DFT results

| compound | space group | theory | magnetocrystalline anisotropy coefficient [MJ/m³] | magnetocrystalline energy [meV per magnetic atom] |
|---|---|---|---|---|
| CrSe2 | P63/mmc | r2SCAN with spin–orbit coupling | -1.51 | -0.57 |
| InCrTe2 | P-3m1, No. 164 | r2SCAN with spin–orbit coupling | 0.94 | 0.64 |